Compound & Space group & Case & Functional & Remark & Result \\
\hline
wurtzite OZn & P6₃mc, No. 186 & vacancy-Ag pair (V(O)–Ag(Zn)), net magnetization 0 μB (q = +1), 1 μB (q = 0) & r2SCAN & one charge is never the lowest (negative U); this method missed its lab check & (+1/0) donor level above the valence band 0.65 eV; (+1/0) donor level below the conduction band 0.61 eV \\
HfO₄Zr & Pc, No. 7 & H-W pair (Hᵢ–W(Hf)), net magnetization 1 μB (q = 0), 2 μB (q = -1), metastable geometry for q = 0 & HSE06 & - & (0/-1) acceptor level above the valence band 3.93 eV; (0/-1) acceptor level below the conduction band 1.69 eV \\
normal-density amorphous SiO₂ prepared by bond switching with a single Ni interstitial & - & average of the lowest-energy sites of the cells & HSE06 on r2SCAN geometries & not checked against measurements; the glass is a bond-switching model & (+2/+1) double donor level above the valence band 2.30 eV; (+1/0) donor level above the valence band 5.00 eV; (0/-1) acceptor level above the valence band 5.71 eV \\
tetragonal O₂Zr & - & Ag atom occupying a Zr lattice site & HSE06 & less sure for a partly filled d or f shell; the host's gap may be too narrow & (+1/-2) transition level above the valence band 1.78 eV; (+1/-2) transition level below the conduction band 3.93 eV \\